NaLiTaNbO6 (space group R3, rhombohedral) was studied in DFT (PBEsol), where its bulk elastic modulus equals 117 GPa. An In substitutional on Ge (InGe) (next to 2 S and 4 Se) in a sheet of GeSSe (1 in 16) was studied in DFT (PBE), where its computed electronic gap between occupied and empty levels equals 0.000 eV. Within DFT (r2SCAN), TcNi3 (space group Pm-3m, cubic) is found to have a magnetic moment of 1.01 μB/atom. A 2D slab of chromium triiodide (CrI3) was studied in WC, where its computed electronic band gap equals 1.23 eV. The (010) facet of In2GaAlAs3P (space group Cm, monoclinic) (4.1 Å film) was studied in DFT (PBEsol), where its average nearest-neighbour interatomic distance equals 2.412 angstrom, its separation of the film's two opposite outermost atomic planes equals 2.929 angstrom and its separation of the closest pair of atoms equals 2.323 angstrom. A neutral Si vacancy (VSi) (next to 4 Hf and 2 Ta) in HfTaSi2 (space group P4/mmm, tetragonal) (32-atom cell) was studied in DFT (r2SCAN), where its density of states within about 0.4 eV of the Fermi energy equals 0.438 states/eV per atom. Within BLYP, the (010) facet of SnSi2 (space group Imm2, orthorhombic) (6.1 Å film, hydrogen-capped) is found to have an electron affinity χ of 3.51 eV. The (11-20) surface of Mg2PCl (space group P-6m2) (6.7 Å film) was studied in DFT (PBE), where its valence band maximum below the vacuum level equals 4.85 eV. Within DFT (r2SCAN), a 2D slab of 3R-molybdenum diselenide (4 layers) (remark: doubtful) is found to have an electron affinity χ of 4.01 eV. Within DFT (PBE), AgAu3As4O12 (space group C2, monoclinic) (remark: doubtful) is found to have a harmonic average of the effective mass of holes over crystal directions of 4.746 m_e. The (11-20) surface of Ga3AlPAs3 (space group R3m) (4.0 Å film) was studied in DFT-LDA (remark: doubtful: it includes the strain energy of another functional's geometry), where its surface formation energy equals 0.71 J m-2. Within vdW-DF-cx, the (001) facet of GeSiO4 (space group P2_1/c, monoclinic) (7.1 Å film) is found to have a valence band maximum below the vacuum level of 7.13 eV. The (001) facet of epsilon-dititanium nitride (7.5 Å film) was studied in DFT (PBE), where its density of states within about 0.2 eV of the Fermi energy equals 0.929 states/eV per atom. A neutral C vacancy (VC) in yttrium nickel borocarbide (YNi2B2C) (space group I4/mmm, tetragonal) (30-atom cell, from the pure elements) was studied in DFT (PBEsol), where its defect formation enthalpy ΔH_f equals 0.75 eV. The (100) facet of GeSi5 (space group I-4m2, tetragonal) (5.8 Å film, hydrogen-capped) was studied in HSE06@PBE, where its computed minimum direct band gap equals 2.188 eV. Within hybrid DFT (HSE06), Cd2HgS2Se (space group P3m1, trigonal) is found to have a computed largest spacing between adjacent energy levels near the Fermi level of 1.068 eV and a computed electronic gap between occupied and empty levels of 1.068 eV.